Simulation summary

Crystal & Symmetry & Case & Functional & Remark & Result \\
\hline
BaVRuO6 & P312 & - & DFT (PBEsol) & not the ground state & bulk modulus 100 GPa \\
Sr2Ca2Mg & I4/mmm, #139 & - & DFT (PBEsol) & - & lowest optical phonon at the zone centre (negative if imaginary) 69.29 cm⁻¹ \\
tetragonal Heusler FeRh2Sn(1 0 0) slab & - & 4.1 Å film & r2SCAN meta-GGA & - & mean distance to the nearest neighbour 2.600 Å; distance between the film's outermost nuclei 2.565 Å; shortest distance between two atoms 2.550 Å \\
Hf5Te4 & I4/m, #87 & - & SOGGA & - & density of states within about 0.4 eV of the Fermi level 0.535 states/eV per atom \\